Task: estimate the HSE06 with spin-orbit coupling result for α-NaFeO2-type SrHfN₂.
Answer: offset of the lowest direct bandgap above the fundamental bandgap (HSE06 hybrid functional with spin–orbit interaction) 0.65 eV and HSE06 band gap reduction due to spin-orbit coupling 0.06 eV

Q: What does HSE06 with spin-orbit coupling give for Ag2 Cd1 Ge1 Se2 Te2 (No. 5)?
A: The offset of the lowest direct bandgap above the fundamental bandgap (HSE06 hybrid functional with spin–orbit interaction) is 0.00 eV and the HSE06 band gap reduction due to spin-orbit coupling is 0.17 eV.

Task: estimate the HSE06 with spin-orbit coupling result for HgCd3Te4 (P-43m).
Answer: offset of the lowest direct bandgap above the fundamental bandgap (HSE06 hybrid functional with spin–orbit interaction) 0.00 eV and HSE06 band gap reduction due to spin-orbit coupling 0.30 eV

Q: What does HSE06 with spin-orbit coupling give for Ba3 Pb1 Te4 (No. 221)?
A: The offset of the lowest direct bandgap above the fundamental bandgap (HSE06 hybrid functional with spin–orbit interaction) is 0.40 eV and the HSE06 band gap reduction due to spin-orbit coupling is 1.35 eV.

Task: estimate the HSE06 with spin-orbit coupling result for Hg1 K4 P2 (No. 166).
Answer: offset of the lowest direct bandgap above the fundamental bandgap (HSE06 hybrid functional with spin–orbit interaction) 0.05 eV and HSE06 band gap reduction due to spin-orbit coupling -0.01 eV

Q: What does HSE06 with spin-orbit coupling give for Ba4 Ga1 Li1 Sb4 (No. 23)?
A: The offset of the lowest direct bandgap above the fundamental bandgap (HSE06 hybrid functional with spin–orbit interaction) is 0.18 eV and the HSE06 band gap reduction due to spin-orbit coupling is 0.23 eV.

Q: What does HSE06 with spin-orbit coupling give for Ba3NbBi3O (Pnma)?
A: The offset of the lowest direct bandgap above the fundamental bandgap (HSE06 hybrid functional with spin–orbit interaction) is 0.05 eV and the HSE06 band gap reduction due to spin-orbit coupling is 0.31 eV.

Q: What does HSE06 with spin-orbit coupling give for Bi1 Cl1 (No. 164)?
A: The offset of the lowest direct bandgap above the fundamental bandgap (HSE06 hybrid functional with spin–orbit interaction) is 0.27 eV, the HSE06 band gap reduction due to spin-orbit coupling is -0.91 eV and the band gap calculated using HSE06 without spin–orbit coupling is 0.00 eV.